Pt3AgCu2Al2 in Pmmm, Pd substituting for Cu, 1 in 8 | r²SCAN | substitution energy: -0.32 eV
VTiCN in R3m, P substituting for N (next to 6 Ti), 1 in 8 | optPBE-vdW (remark: doubtful: it includes the strain energy of another functional's geometry) | substitution energy: 4.07 eV
Sc3PtGa2Al3 in P-62m, Mn substituting for Sc, 1 in 9 | GGA-PBEsol | substitution energy: 2.43 eV
orthorhombic Zr$_{3}$CP in Cmcm, #63 | HSE (remark: doubtful: it includes the strain energy of another functional's geometry) | E$_{f}$: -1.21 eV atom⁻¹
RuPdAs in F-43m | r²SCAN | E$_{f}$: -0.24 eV atom⁻¹
tetragonal Sr$_{2}$La$_{4}$Sn$_{3}$O$_{2}$ in I4/mmm, #139 | r²SCAN | E$_{f}$: -1.68 eV atom⁻¹
monoclinic Ge$_{2}$ZrF$_{8}$ in C2/m, #12, 2D form, 2 ML | vdW-DF2 | cleavage energy E$_{cl}$: 0.38 J/m^2
CsCl-type RuSi in Pm-3m, Cu substituting for Si, 1 in 16 | HSE (remark: doubtful) | substitution energy: 1.09 eV
Ba2PdAg3Sb4 in P-4m2 | N12 | DOS near E$_{F}$ (about ±0.4 eV): 0.428 states/eV per atom
trigonal ordered Hf$_{0.75}$Ti$_{0.25}$As(11-20) in P3m1, #156, 5.6 Å thin film | GGA-PBEsol | work function: 4.18 eV
rhombohedral Ba$_{4}$Ag$_{2}$Ga in R-3m, #166, Ag-site Cd, substituted fraction x = 1/8 | GGA-PBEsol | DOS near E$_{F}$ (about ±0.4 eV): 0.814 states/eV per atom
trigonal Ca$_{2}$Pd$_{9}$Sb$_{4}$ in P-3m1, #164, neutral Pd vacancy (next to 3 Ca, 5 Pd and 3 Sb), 45-atom supercell, referenced to the pure elements | HSE (remark: doubtful: it includes the strain energy of another functional's geometry) | E$_{f}$: 0.44 eV
pyrite LiO$_{2}$(001), 7.2 Å thin film | r²SCAN-L | DOS near E$_{F}$ (about ±0.2 eV): 0.987 states/eV per atom
Ru3NiAl6 in Amm2, neutral Ru vacancy (next to 9 Al, 1 Ni and 4 Ru), 30-atom cell | r²SCAN+SOC | DOS near E$_{F}$ (about ±0.4 eV): 0.348 states/eV per atom
tetragonal La$_{2}$PdO$_{2}$(100) in I4/mmm, #139, 3.9 Å thin film | GGA-PBEsol | E$_{surf}$: 0.75 J/m^2
Y3PBi2 in P-3m1 | r²SCAN | calculated bandgap: 0.00 eV